DFT results

With DFT-r2SCAN, we obtain for wurtzite-type GaN with indium substituted on 16.7% of the cation sites ((0001) film, +1% epitaxial strain, one Ga40In8N48 SQS supercell) (remark: not checked against measurements) an electromechanical coupling kt² of 2.6 %.
With DFT-HSE06, we obtain for wurtzite GaN with Sc on 41.7% of the cation sites, with the dopants filling whole columns along c (stress-free, Ga28Sc20N48 cell) (remark: not checked against measurements) an electromechanical coupling kt² of 12.0 %.
Calculations on Zr-doped wurtzite GaN with Zr on 12.5% of cation sites and charge-compensating vacancies on 4.17% of cation sites (relaxed lattice parameters and positions (zero stress), one Ga40Zr6N48 SQS, no configurational averaging) with DFT-r2SCAN (remark: not checked against measurements) yield an electromechanical coupling kt² of 5.1 %.
Calculations on wz-GaN:Mg,Zr with 16.7% Mg and 16.7% Zr as percentages of all cation sites ((0001) film, -2% epitaxial strain, one Ga32Mg8Zr8N48 SQS supercell) with r2SCAN+rVV10 (remark: not checked against measurements) yield an electromechanical coupling kt² of 4.7 %.
With r2SCAN+rVV10, we obtain for wurtzite-type Ga0.75Sc0.25N with gadolinium substituted on 4.17% of the cation sites (relaxed lattice parameters and positions (zero stress), one Ga34Sc12Gd2N48 SQS, no configurational averaging) (remark: not checked against measurements) an electromechanical coupling kt² of 8.9 %.
With DFT-r2SCAN, we obtain for wurtzite-type GaN with ytterbium substituted on 33.3% of the cation sites (relaxed lattice parameters and positions (zero stress), one Ga32Yb16N48 SQS, no configurational averaging) (remark: not checked against measurements) an electromechanical coupling kt² of 10.6 %.
Calculations on wurtzite AlN with La on 16.7% of the cation sites, with the dopants filling adjacent basal planes in turn (stress-free, Al40La8N48 cell) with DFT-HSE06 (remark: the same calculation in r2SCAN+rVV10 missed its lab check) yield an electromechanical coupling kt² of 4.7 %.
With DFT (LDA), we obtain for wurtzite AlN with Mg on 25% of the cation sites and Ta on 12.5% of the cation sites ((0001) film at 0% biaxial strain, one quasi-random Al30Mg12Ta6N48 cell) (remark: the same calculation in r2SCAN+rVV10 missed its lab check) an electromechanical coupling kt² of 19.0 %.
With DFT-HSE06, we obtain for wurtzite AlN with Li on 8.33% of the cation sites and V on 8.33% of the cation sites (stress-free, one quasi-random Al40Li4V4N48 cell) (remark: the same calculation in r2SCAN+rVV10 missed its lab check; only r2SCAN+rVV10 found the lowest electronic state) an electromechanical coupling kt² of 3.8 %.
Calculations on wurtzite-type AlN ((0001)-oriented film, 0% biaxial strain) with r2SCAN+rVV10 (remark: this method missed its lab check) yield an electromechanical coupling kt² of 6.8 %.
Calculations on wz-AlN:Sr,Zr with 8.33% Sr and 8.33% Zr as percentages of all cation sites (relaxed lattice parameters and positions (zero stress), one Al40Sr4Zr4N48 SQS, no configurational averaging) with DFT-r2SCAN (remark: the same calculation in r2SCAN+rVV10 missed its lab check) yield an electromechanical coupling kt² of 6.1 %.
Calculations on Hf-doped wurtzite Al0.67Sc0.33N with Hf on 6.25% of cation sites and charge-compensating vacancies on 2.08% of cation sites (relaxed lattice parameters and positions (zero stress), one Al28Sc16Hf3N48 SQS, no configurational averaging) with DFT-r2SCAN (remark: the same calculation in r2SCAN+rVV10 missed its lab check) yield an electromechanical coupling kt² of 21.4 %.
Calculations on wurtzite Al0.67Sc0.33N with B on 2.08% of the cation sites (stress-free, one quasi-random Al31Sc16BN48 cell) with DFT-r2SCAN (remark: the same calculation in r2SCAN+rVV10 missed its lab check) yield an electromechanical coupling kt² of 20.7 %.
Calculations on wurtzite-type ZnO with beryllium substituted on 25% of the cation sites ((0001) film, 0% epitaxial strain, one Zn36Be12O48 SQS supercell) with DFT (LDA) (remark: not checked against measurements) yield an electromechanical coupling kt² of 5.5 %.
Calculations on wurtzite-type Al0.67Sc0.33N with lanthanum substituted on 8.33% of the cation sites ((0001) film, +1% epitaxial strain, one Al28Sc16La4N48 SQS supercell) with DFT-PBEsol (remark: the same calculation in r2SCAN+rVV10 missed its lab check) yield an electromechanical coupling kt² of 22.9 %.
With DFT (LDA), we obtain for wurtzite GaN with Lu on 4.17% of the cation sites (stress-free, one quasi-random Ga46Lu2N48 cell) (remark: not checked against measurements) an electromechanical coupling kt² of 2.1 %.